| Compound | Space group | Case | Functional | Remark | Result |
|---|---|---|---|---|---|
| HfSiO4 | I41/amd | Ti on Hf's site next to a vacancy of Hf, charge -1, spin 1/2, about C1 symmetry | DD-PBE0 on HSE06 geometries | this charge is never the stable one | net spin magnetization summed over all Hf sites -0.01 electrons; net spin magnetization summed over all O sites 1.01 electrons; net spin magnetization summed over all Si sites -0.01 electrons; net spin magnetization summed over all Ti sites 0.00 electrons |
| monoclinic HfO2 | - | Si_Hf–Mg_Hf complex, -1 charge state, S = 1/2, symmetry close to C1 | PBEsol on HSE06 geometries | this charge is never the stable one | net spin magnetization summed over all Hf sites -0.01 electrons; net spin magnetization summed over all Mg sites 0.00 electrons; net spin magnetization summed over all O sites 1.01 electrons; net spin magnetization summed over all Si sites 0.00 electrons |